Calculated properties

| Compound | Space group | Theory | Result |
|---|---|---|---|
| Ba₂IrSi₅ | Amm2, no. 38 | DFT-r2SCAN | volume per atom 21.6 Å3/atom |
| Cl₆Ra₂Sr | Immm, no. 71 | r2SCAN+rVV10 | total magnetic moment per atom 0.00 μB per atom |
| Bi₂O₁₂Si₃Sr₃ | P3̄, no. 147 | HSEsol | computed bandgap energy 4.41 eV |
| FeSb₂Zr₂ | Pmn2₁, no. 31 | DFT-r2SCAN | volume per atom 21.5 Å3/atom |
| Lu₂MnPd₂ | Immm, no. 71 | DFT-r2SCAN | total magnetic moment per atom 0.00 μB per atom |
| Ge₂Hg₃Se₈Tl₂ | C2, no. 5 | r2SCAN+rVV10 | volume per atom 28.5 Å3/atom |
| KPPb | P6₃mc, no. 186 | r2SCAN+rVV10 | density 5.01 g/cm3; formation energy with respect to competing phases 5 meV atom⁻¹; crystal binding energy relative to isolated atoms 2.92 eV per atom |
| B₄FeNd₂Os₃ | C2, no. 5 | DFT-PBE | ΔE_f -0.39 eV per atom |